Computed values

## elementary step Mo(C6H6)2* → Mo(C6H6)* + C6H6* over Mo(321) in the presence of 6.6 preadsorbed CO species per nm², 1.67 nm² of surface per periodic cell
rev-vdW-DF2 results
remark: this method missed its lab check on clean surfaces' barriers; a bond is so stretched that an adsorbate may be little more than its pieces; the saddle has no imaginary mode on a rigid slab; a lower path may have been missed
energy barrier for the surface reaction from the adsorbed initial state: 0.61 eV

## SiH* → H* + Si* on Ir(100)
RPBE//rev-vdW-DF2 results
energy barrier for the surface reaction from the adsorbed initial state: 0.85 eV

## *N2O → *N2 + *O on Ru(0001) predosed with oxygen to 9.8 atoms nm⁻², 1.02 nm² of surface per periodic cell
optB88-vdW//rev-vdW-DF2 results
remark: the same calculation in rev-vdW-DF2 missed its lab check on clean surfaces' barriers; the barrier may be too high, as the path starts above the reactants' lowest state
energy barrier for the surface reaction from the adsorbed initial state: 0.37 eV
reverse reaction barrier with respect to separately adsorbed products: 2.66 eV
transition-state energy relative to the gas-phase reactant: -0.35 eV
ΔETS relative to the clean surface (gas-phase reference for both): 0.82 eV

## CH2NC* dissociation to CHNC* + H* on the RuAl(110) surface exposing both Al and Ru
r2SCAN+rVV10//rev-vdW-DF2 results
remark: the same calculation in rev-vdW-DF2 missed its lab check; the barrier may be far too high, as the path may not begin at the reactant's lowest pose; the slab's lower magnetic state isn't used
energy barrier for the surface reaction from the adsorbed initial state: 0.44 eV